According to PET-OMAD-S (machine-learned potential), a (11-20) slab of CuAuV4C2 in P-6m2, No. 187 (5.8 Å film) has a surface energy of 2.7 J m-2.